Computed values

Calculations on Al2ZrSr2BaO9 (space group P-3m1) with optB88-vdW yield a DOS near EF (about ±0.4 eV) of 0.630 states/eV per atom and an alloy formation enthalpy from the P-3m1 parent compounds Sr3ZrAl2O9 and Ba3ZrAl2O9 of 8.711 meV per atom.
Calculations on PdRbCsH2 (space group R3m) with PET-OMat-S (machine-learned potential) yield a K0 of 11 GPa.
Calculations on ilmenite-type LiNbO3 (space group R-3) (+1% biaxial strain in the (0001) plane, other dimensions held) with DD-RSH-CAM yield a computed lowest direct band-gap energy E_dir of 6.891 eV. When unstrained LiNbO3 (R3c) is measured, the smallest direct gap is 3.8 eV (single crystal, optical absorption).
Calculations on GaRhRuHf (space group F-43m) with PET-OMat-S (machine-learned potential) yield a mean atomic volume of 15.4 Å3/atom.
With PBEsol, we obtain for ordered MgHf0.5Ti0.5O3 (space group R3) (remark: doubtful: two programs disagree under PBEsol) a directionally averaged hole effective mass (harmonic mean) of 2.668 m_e.
With LDA, we obtain for Ca2TeI2 (space group R-3m) a conduction-band effective mass of 0.67 m_e.
Calculations on Zn4Cd2S3Se3 (space group P3m1) (+0.5% equibiaxial strain in (10-10)) with Stillinger-Weber (force field) yield a strain energy of 0.441 meV per atom and a direction-averaged in-plane stress σip (positive for tension) of 0.625 GPa.
Calculations on Be4SeO3 (space group P-43m) with rSCAN (remark: doubtful) yield a directionally averaged hole effective mass (harmonic mean) of 0.749 m_e.
With r²SCAN+rVV10, we obtain for ordered VS1.5Te0.5 (space group P3m1) a mean atomic volume of 19.9 Å3/atom.
Calculations on Cd2BeSSe2 (space group P3m1) with MACE-MPA-0 (machine-learned potential) (remark: without LO-TO splitting) yield a highest phonon wavenumber at q = 0 (without LO–TO splitting) of 538 1/cm.
Calculations on ordered Mg0.5Zn0.5Zr3O (space group Fm-3m) with PBEsol yield a formation energy from the elements of -1.15 eV/atom.
Calculations on CuPt2W (space group P4/mmm) (+0.75% equibiaxial strain in (100)) with r²SCAN+SOC yield a mean atomic volume of 14.5 Å3/atom.
With MACE-MPA-0 (machine-learned potential), we obtain for PbB2HfO6 (space group R-3) a K0 of 105 GPa.
Calculations on Sn2Pb3ZnTe6 (space group C2/m) with HSE06 yield a computed band-gap energy of 0.50 eV.
With SevenNet-l3i5 (machine-learned potential), we obtain for Ca3Al2GaSi2NbO14 (space group C2) a K0 of 99 GPa.
With r2SCAN, we obtain for TaBiBa4O8 (space group Cmmm) a formation energy from the elements of -2.78 eV/atom.
With r²SCAN+D3(BJ), we obtain for Mo2Al (space group Cmcm) a DOS near EF (about ±0.2 eV) of 0.522 states/eV per atom.
Calculations on B2PSb (space group P-4m2) (applied [110]–[001] shear of +3.38%) with HSE06 yield a computed lowest direct band-gap energy E_dir of 1.281 eV.
Calculations on Al2InFe (space group I4/mmm) with LDA yield a net magnetic moment μ of 0.01 Bohr magnetons per atom.
With MS-PBEl, we obtain for MgCa4Te3S2 (space group Imm2) a formation energy from the elements of -1.67 eV/atom.
Calculations on Sn3S2Se2Te2 (space group P3m1) with rVV10 yield a DOS near EF (about ±0.2 eV) of 0.358 states/eV per atom, a shear modulus (VRH average) of 11.38 GPa, a modulus of elasticity (Hill average) of 30.46 GPa, an elastic constant C11 of 65.88 GPa, an elastic constant C12 of 29.51 GPa and an elastic constant C13 of 20.59 GPa.
With PET-OMAD-S (machine-learned potential), we obtain for ZnAu2Pd2 (space group I4/mmm) a mean atomic volume of 15.1 Å3/atom.
With PBEsol, we obtain for Ta2K3PO9 (space group P-3m1) a K0 of 211 GPa.
Calculations on Hg2SnPbAs4 (space group I-42m) (on the lattice of Hg2SnGeAs4) with HSE12s yield a computed band-gap energy of 0.00 eV.